{"compound": "N₆NbTa₂V₃", "space_group": "P-6", "system": "neutral missing tantalum atom (site 2 of 2), 36-atom cell, from the pure elements", "method": "r2SCAN+D3(BJ)-ATM", "formation energy [eV]": 4.99}
{"compound": "Cr₂FePt₉", "space_group": "P4/mmm", "system": "neutral platinum antisite on the iron site, 48-atom cell, from the pure elements", "method": "DFT-r2SCAN", "formation energy [eV]": 1.36}